DFT results

electron-impact ion-pair formation from gas-phase AcOH yielding HOCO⁺ and CH3⁻, parent molecule: acetic acid
functional: CCSD(T)//ωB97X-D3(BJ)
remark: not checked against measurements
thermodynamic threshold energy at 0 K: 11.99 eV

amorphous InGaZnO4 with a low mass density of 5.53 g cm⁻³, Ga atom (neighbours O at 1.85, 1.88 and 1.88 Å; H at 1.55 Å; nearest metal Zn at 3.09 Å; 1.55 Å from the defect) at an O vacancy holding one H (charge -1; as H on metal; the missing O was bonded to 1 Ga and 2 Zn; nearest metals Ga at 1.6 Å, Zn at 2.4 Å, Zn at 2.8 Å, Zn at 3.3 Å and Ga at 3.3 Å)
functional: LAK on r2SCAN geometries
remark: such values missed their lab check; a learned potential made the glass; metals trap two of the electrons, and in HSE06 such forms are almost never as stable as charge +1
C_Q(⁷¹Ga): -24.9 MHz
electric field gradient asymmetry parameter: 0.04

wurtzite GaN (P63mc), N on Ga's site, net spin 1 μB at charge -1 and 2 μB at charge -2
functional: HISS
remark: the spin is unsure; from an extrapolated curve; such barriers missed their lab check, and real ones can be far lower
classical hole-capture energy barrier from the crossing of the configuration-coordinate curves, initial charge -2: 1.25 eV

fluorine-passivated β-Ga2O3(010) with 11.6 fluorine atoms per nm², reaction Ga(CH3)2* + F* → Ga vacancy + GaF(CH3)2(g) at a top Ga atom (originally bonded to 3 F and 2 O), surface unit cell of 1.37 nm²
functional: rev-vdW-DF2//r2SCAN+rVV10
remark: not checked against measurements; a state may be metastable; the surface is metastable, as it has a lower form
energy required for desorption of the etch product: 2.83 eV

amorphous Ga-Zn oxide (Ga:Zn = 2:1), O atom (bonded to 2 Ga and 1 Zn at 1.83 to 1.95 Å), defect-free, quenched sample 1
functional: DFT-r2SCAN
remark: such values missed their lab check; a learned potential made the glass
C_Q(¹⁷O): 5.51 MHz
electric field gradient asymmetry parameter: 0.84

a 4-atom Mo cluster on a free monolayer of MoS2, with one top S in 16 missing, unreacted with the surface
functional: HSE06+D3(BJ)//r2SCAN+rVV10
remark: the same calculation in r2SCAN+rVV10 missed its lab check; rests on an intact structure that is metastable against reacting with the surface; the flat form isn't level
energy of the heaped or upright form less the flat-lying form: -0.24 eV

gaseous Se(NEtMe)(OH), name: (ethylmethylamido)(hydroxo)selenium
functional: ωB97M-V//ωB97X-D3(BJ)
remark: not checked against measurements; the ion is at best metastable
adiabatic IE: 7.68 eV

(101) face of alpha-cristobalite SiO2 carrying 4.9 hydroxyls per square nanometre as single silanols, surface O atom (bonded to Si, and to In of the adsorbate; 0.3 Å below the adsorbate-free surface's top heavy atom) beside the adsorbed product of the step O-InMe2* + O3 → O-InMe(OOOMe)* (earlier: InMe3 binds at O-H and loses Me as CH4), surface coverage 0.61 nm⁻²
functional: HSE06 ΔSCF on r2SCAN+rVV10 geometries
remark: its lab check passed, but had no case like this; the product may have lower forms
O 1s core-electron binding energy (CEBE) from the adsorbate-free substrate's vacuum level on a scale anchored to one measured line: 536.24 eV
O 1s CLS relative to the substrate component: -1.71 eV